DFT results

Compound & Case & Functional & Remark & Polar soft-mode frequency ωSM along a [cm⁻¹] & Frequency of the soft mode polarized along b [cm⁻¹] & Soft-mode frequency along the c axis [cm⁻¹] & Proportion of the ionic dielectric response along a arising from the soft phonon & Fraction of the b-axis ionic permittivity due to the soft mode & Soft-mode fraction of the ionic dielectric tensor component ε_ion,cc \\
\hline
a (110) superlattice of rutile TiO2 and SnO2 & 2 and 1 cation planes in turn, stress-free, space group P2/m, the ideal rutile cell's axes a ≤ b & DFT (PBEsol) & the same calculation in r2SCAN+rVV10 missed its lab check; the rutile cell can't hold a distortion that may lower it; undoped rutile TiO2 comes out much too soft & 198 & 198 & 42 & 0.43 & 0.49 & 0.80 \\
coherent, periodic multilayer of rock-salt-type MgO and BeO with layers parallel to (111) & 4 and 2 cation planes in turn, stress-free, space group Cm, pseudocubic axes a ≤ b ≤ c & DFT (PBEsol) & the same calculation in r2SCAN+rVV10 missed its lab check; the rock-salt cell is partly reconstructed; functionals give different space groups & 59 & 59 & 198 & 0.12 & 0.13 & 0.20 \\
rutile TiO₂ with 1 Ti replaced by Mg and 2 by Ta in a supercell of 8 formula units & lowest-energy configuration found, zero stress, space group Imm2, ideal rutile axes a ≤ b & DFT (PBEsol) & the same calculation in r2SCAN+rVV10 missed its lab check; functionals disagree on how polar it is; the cell is polar, so this may be a frozen ferroelectric's response; undoped rutile TiO2 comes out much too soft & 105 & 105 & 69 & 0.13 & 0.13 & 0.58 \\
rutile-type TiO₂–ZrO₂ superlattice with (110) interfaces & 1 and 1 cation planes in turn, stress-free, space group Pc, the ideal rutile cell's axes a ≤ b & r2SCAN+rVV10 & this method missed its lab check; the cell is polar, so this may be a frozen ferroelectric's response; undoped rutile TiO2 comes out much too soft & 177 & 177 & 38 & 0.46 & 0.46 & 0.11 \\
anatase (TiO₂)_8 containing 1 substitutional Sn at Ti positions & film with 0% equibiaxial strain in the (101) plane, P-42m symmetry, axes labeled as in undistorted anatase & r2SCAN+rVV10 & this method missed its lab check; r2SCAN+rVV10 missed a lab check of how strain shifts anatase's soft mode & 127 & 127 & 309 & 0.15 & 0.15 & 0.37 \\
perovskite cell of 8 SrTiO₃ units with 5 of its titanium atoms replaced by hafnium & one SQS supercell relaxed to zero stress, P1 symmetry, pseudocubic a ≤ b ≤ c & r2SCAN+rVV10 & this method missed its lab check; the cell is polar, so this may be a frozen ferroelectric's response; omits the quantum motion that keeps real SrTiO3 non-polar & 161 & 80 & 80 & 0.11 & 0.12 & 0.17 \\
RP-structured Sr₃Ti₂O₇ & (001) film clamped to the lattice of SrVO3, space group Ccce, the ideal Ruddlesden-Popper cell's axes a ≤ b & DFT (PBEsol) & the same calculation in r2SCAN+rVV10 missed its lab check; r2SCAN+rVV10 missed a lab check of how strain shifts anatase's soft mode & 120 & 120 & 199 & 0.11 & 0.11 & 0.39 \\
perovskite SrTiO3 with 1 Zr for Ti in 4 formula units & (001) film at -2% biaxial strain, space group P4, pseudocubic axes a ≤ b & DFT (PBEsol) & the same calculation in r2SCAN+rVV10 missed its lab check; for one orientation of the dopants; the cell is polar, so this may be a frozen ferroelectric's response; r2SCAN+rVV10 missed a lab check of how strain shifts anatase's soft mode; omits the quantum motion that keeps real SrTiO3 non-polar & 61 & 61 & 162 & 0.11 & 0.11 & 0.46 \\
RP-structured Ba₂ZrO₄ & film orientation: (001), biaxial strain: -2%, space group: I4/mmm, axes: ideal Ruddlesden-Popper cell with a ≤ b & r2SCAN+rVV10 & this method missed its lab check; r2SCAN+rVV10 missed a lab check of how strain shifts anatase's soft mode & 126 & 126 & 157 & 0.52 & 0.52 & 0.48 \\
perovskite cell of 8 BaTiO₃ units with 1 of its titanium atoms replaced by germanium & equilibrium R3m lattice, pseudocubic axes a, b, c from shortest to longest & DFT-LDA & the same calculation in r2SCAN+rVV10 missed its lab check; the cell is polar, so this may be a frozen ferroelectric's response & 134 & 134 & 134 & 0.44 & 0.44 & 0.44 \\
rocksalt MgO with 5 Mg replaced by Be in a supercell of 16 formula units & one SQS supercell relaxed to zero stress, P1 symmetry, pseudocubic a ≤ b ≤ c & r2SCAN+rVV10 & this method missed its lab check & 126 & 428 & 323 & 0.47 & 0.17 & 0.07 \\
anatase-phase TiO₂ in which 1 In and 1 V replace Ti atoms in a cell of 8 formula units & lowest arrangement found, stress-free, space group Cmm2, the ideal anatase cell's axes a ≤ b & DFT (PBEsol) & the same calculation in r2SCAN+rVV10 missed its lab check; the cell is polar, so this may be a frozen ferroelectric's response & 62 & 234 & 336 & 0.66 & 0.63 & 0.26 \\
perovskite KNbO3 & (001) film at +3% biaxial strain, space group Amm2, pseudocubic axes a ≤ b & DFT-LDA & the same calculation in r2SCAN+rVV10 missed its lab check; the cell is polar, so this may be a frozen ferroelectric's response; r2SCAN+rVV10 missed a lab check of how strain shifts anatase's soft mode & 160 & 160 & 212 & 0.10 & 0.10 & 0.90 \\
anatase (TiO₂)_8 containing 4 substitutional Ce at Ti positions & one special quasirandom structure, stress-free, space group P21, axes of the ideal anatase cell ordered a ≤ b & DFT-LDA & the same calculation in r2SCAN+rVV10 missed its lab check; the anatase cell is probably only metastable; the anatase cell is partly reconstructed; functionals disagree on how polar it is; one mode may be slightly unstable & 446 & 446 & 172 & 0.09 & 0.09 & 0.10 \\
perovskite cell of 8 SrZrO₃ units with 4 of its strontium atoms replaced by barium & single quasirandom supercell optimized at zero stress, Pmm2, pseudocubic axes ordered a ≤ b ≤ c & DFT-LDA & the same calculation in r2SCAN+rVV10 missed its lab check; its symmetry isn't settled & 22 & 69 & 65 & 0.47 & 0.17 & 0.22 \\
perovskite BaTiO3 with 6 Sn for Ti in 8 formula units & one quasi-random cell, stress-free, space group P4mm, pseudocubic axes a ≤ b ≤ c & r2SCAN+rVV10 & this method missed its lab check & 224 & 224 & 135 & 0.40 & 0.40 & 0.13 \\
SrTiO₃ (perovskite, 8 f.u.) with 1 Y-for-Ti and 1 Ta-for-Ti substitutions & minimum-energy configuration among those sampled, fully optimized, P1 symmetry, a ≤ b ≤ c in pseudocubic notation & r2SCAN+rVV10 & this method missed its lab check; the cell is polar, so this may be a frozen ferroelectric's response; omits the quantum motion that keeps real SrTiO3 non-polar & 61 & 93 & 160 & 0.10 & 0.13 & 0.10 \\
rutile-type TiO₂–HfO₂ superlattice with (110) interfaces & repeated bilayers of 3 and 1 cation planes, free of stress, Pm symmetry, axes follow the ideal rutile cell, labeled so that a ≤ b & r2SCAN+rVV10 & this method missed its lab check; the rutile cell can't hold a distortion that may lower it; the cell is polar, so this may be a frozen ferroelectric's response; undoped rutile TiO2 comes out much too soft & 151 & 151 & 56 & 0.63 & 0.63 & 0.16 \\
rock-salt MgO with 2 Be for Mg in 16 formula units & one quasi-random cell, (111) film at +2% biaxial strain, space group P1, pseudocubic axes a ≤ b ≤ c & r2SCAN+rVV10 & this method missed its lab check; r2SCAN+rVV10 missed a lab check of how strain shifts anatase's soft mode & 389 & 389 & 382 & 0.11 & 0.11 & 0.14 \\
anatase TiO2 with 2 Er for Ti and 1 O vacancy in 8 formula units & lowest arrangement found, stress-free, space group P1, the ideal anatase cell's axes a ≤ b & DFT (PBEsol) & the same calculation in r2SCAN+rVV10 missed its lab check; the anatase cell is probably only metastable; the anatase cell is partly reconstructed & 499 & 119 & 236 & 0.16 & 0.15 & 0.15 \\
perovskite CaTiO3 with 1 Ti for Ca and 1 Ca vacancy in 8 formula units & lowest arrangement found, stress-free, space group Pmm2, pseudocubic axes a ≤ b ≤ c & r2SCAN+rVV10 & this method missed its lab check; the cell is polar, so this may be a frozen ferroelectric's response & 57 & 84 & 190 & 0.50 & 0.41 & 0.12 \\
anatase-phase TiO₂ in which 4 Ga and 4 Ta replace Ti atoms in a cell of 8 formula units & lowest-energy config. found, stress = 0, SG P2/c, ideal anatase axes, a ≤ b & DFT (PBEsol) & the same calculation in r2SCAN+rVV10 missed its lab check & 241 & 241 & 286 & 0.11 & 0.11 & 0.11 \\
rutile-type TiO₂ with 1 Te substituted for Ti per 8 formula units & stress-free, space group Cm, the ideal rutile cell's axes a ≤ b & r2SCAN+rVV10 & this method missed its lab check; functionals disagree on whether it's polar; the cell is polar, so this may be a frozen ferroelectric's response; undoped rutile TiO2 comes out much too soft & 43 & 43 & 50 & 0.12 & 0.12 & 0.69 \\
rutile TiO₂ with 4 Ti replaced by Ga and 4 by Sb in a supercell of 8 formula units & most favorable arrangement found, cell and ions relaxed, space group P-421m, axes referred to ideal rutile, a ≤ b & r2SCAN+rVV10 & this method missed its lab check; undoped rutile TiO2 comes out much too soft & 267 & 267 & 331 & 0.60 & 0.60 & 0.16 \\